Calculated properties

| formula | symmetry | system | functional | remark | result |
|---|---|---|---|---|---|
| m-hafnium oxide | - | lanthanum on the hafnium site neighboring zirconium on the hafnium site, charge +1, spin 1, about C1 symmetry, nucleus: Zr with 7 O at 2.05 to 2.20 Å, part of the defect, 2.05 Å from the atom with the most spin | PBEsol on HSE06 geometries | - | quadrupole coupling eQVzz/h of ⁹¹Zr 11.8 MHz; net spin on the atom (in its Voronoi cell) -0.016 electrons |
| baddeleyite (zirconia) | - | carbon on the oxygen site neighboring strontium on the zirconium site, charge -1, spin 1/2, on the O site with 3 Zr at a mean 2.09 Å, about C1 symmetry, nucleus: Zr with 7 O at 2.05 to 2.27 Å, 3.13 Å from the atom with the most spin | DD-PBE0 on HSE06 geometries | the sign means little, as η is near 1 | quadrupole coupling eQVzz/h of ⁹¹Zr -24.5 MHz |
| HZO | Pc, no. 7 | lanthanum on the hafnium site neighboring magnesium on the hafnium site, polar orthorhombic phase, Hf and Zr in alternate (001) planes, charge 0, spin 1/2, about C1 symmetry, nucleus: Zr with 7 O at 2.05 to 2.27 Å, 2.09 Å from the atom with the most spin | DD-PBE0 on HSE06 geometries | a lower, rearranged state exists | quadrupole coupling eQVzz/h of ⁹¹Zr 25.0 MHz; net spin on the atom (in its Voronoi cell) -0.014 electrons |
| zirconium silicate | I4₁/amd, no. 141 | yttrium on the zirconium site, charge 0, spin 1/2, about C1 symmetry, nucleus: Zr with 8 O at 2.06 to 2.31 Å, 2.13 Å from the atom with the most spin | DD-PBE0 on HSE06 geometries | the defect's images may have set the spin's place | quadrupole coupling eQVzz/h of ⁹¹Zr -21.6 MHz; net spin on the atom (in its Voronoi cell) -0.014 electrons |
| wurtzite aluminum nitride | - | yttrium on the aluminum site neighboring zirconium on the aluminum site, charge 0, spin 1/2, about Cs symmetry, nucleus: Zr with 5 N at 2.05 to 2.72 Å, part of the defect and with the most spin | HSE06 | not checked against measurements; the sign means little, as η is near 1 | quadrupole coupling eQVzz/h of ⁹¹Zr 13.0 MHz; field-gradient asymmetry η 0.98 |
| α-alumina | R3̄c, no. 167 | calcium on the aluminum site neighboring zirconium on the aluminum site, charge +1, spin 1/2, about C1 symmetry, nucleus: Zr with 6 O at 2.01 to 2.09 Å, part of the defect, 5.37 Å from the atom with the most spin | HSE06 | - | quadrupole coupling eQVzz/h of ⁹¹Zr -27.5 MHz; field-gradient asymmetry η 0.06; net spin on the atom (in its Voronoi cell) 0.000 electrons |
| c-indium oxide | - | zirconium on the indium site neighboring interstitial fluorine, charge +1, spin 1/2, on the In site with 6 O at a mean 2.19 Å, about C1 symmetry, nucleus: Zr with 6 O at 2.08 to 2.19 Å and 1 F at 2.09 Å, part of the defect, 2.14 Å from the atom with the most spin | r2SCAN on HSE06 geometries | a lower, rearranged state exists | quadrupole coupling eQVzz/h of ⁹¹Zr 28.1 MHz; net spin on the atom (in its Voronoi cell) -0.012 electrons |